compound & symmetry & theory & density of states within about 0.4 eV of the Fermi level [states/eV per atom] \\
\hline
Nb$_{2}$W$_{3}$Mo$_{6}$ & C2/m & rMS-RPBEl & 0.527 \\